Simulation summary

compound  symmetry  case  theory  remark  work function [eV]
(1 1 0) tetragonal V-W-Cr compound VW₃Cr₄ surface  P4/mmm  4.2 Å slab  PBEsol  -  4.7
barium iron silicide (BaFeSi₃)  -  (100) thin film, slab thickness of about 8 Å, surface indexed in the ordered cell  PBEsol  -  3.3
LaCo4B4  P42/n  (001) surface, 3.8 Å film  MS-PBEl  -  4.1
(1 0 0) orthorhombic Sr-Zn-Ga compound SrZnGa surface  Imm2  4.6 Å slab  r2SCAN  -  2.9
tetragonal nickel boride (NiB)  I4₁/amd  (1 1 0) surface plane, 5.2 Å slab  HSEsol  -  5.5
(0 0 1) orthorhombic perovskite SmRhO₃ surface  -  5.3 Å slab  PBEsol  -  4.3
(11-20) rhombohedral Ni-Ag-Al compound NiAg₂Al₅ surface  R3m  5.7 Å slab  PBEsol  doubtful: the cells may differ in a second way, such as a distortion that only some of them made, so their differences needn't come from the stated change  4.4
tetragonal rhenium gallium silicide (ReGaSi)  P4/nmm  (1 1 0) surface plane, 4.5 Å slab  mTASK  doubtful  4.0
(11-20) rhombohedral Ru-Pt-Al compound RuPtAl₄ surface  R-3m  8.3 Å slab  PBEsol  -  4.5
(1 0 1) tetragonal Mg-Pd-Ni compound Mg₅Pd₄Ni surface  P4/mmm  11.8 Å slab  LDA  -  3.6
(1 1 0) monoclinic ordered Ba₀.₅Sr₁.₅Zn surface  C2/m  8.6 Å slab  HSEsol  -  2.6
Pt6Ni5Si  Cmmm  (010) surface, 17.3 Å film  PBEsol  -  5.3